Computed values

1. gaseous Sb(CF3)Cl2, name: dichloro(trifluoromethyl)antimony: PBE0-D3(BJ)//ωB97X-D3(BJ) (remark: not checked against measurements) vertical ionization energy 10.23 eV, adiabatic ionization energy 9.69 eV, vertical electron affinity 0.65 eV, adiabatic electron affinity 1.99 eV, anion vertical detachment energy 3.64 eV
2. H-terminated Si(001)-(2×1) under +3.0% biaxial strain, reaction GeH4(g) + H* → GeH3* + H2(g) (exchange with a surface group; the two bonds swap partners) at a surface Si atom, periodic surface cell, 2.51 nm²: r2SCAN+rVV10 (remark: not checked against measurements) adsorption energy before reaction (negative if bound) -0.21 eV, reaction energy (from the separated reactants to the separated products) -0.27 eV, reaction energy (from the separated reactants to the adsorbed products, before desorption) -0.27 eV, desorption energy of the gaseous product 0.01 eV
3. GaAs (F-43m) with Se on 3.7% of the As sites (8.1×10²⁰ cm⁻³), periodic array of neutral dopants, at the undoped r2SCAN lattice, no spin-orbit coupling: LAK on r2SCAN geometries (remark: not checked against measurements) number of free electrons per dopant 1
4. W on Si's site in free-standing monolayer WSi2N4: HSE most stable charge with Fermi level in mid gap 0.00 e, highest stable charge 1 e, lowest stable charge -1 e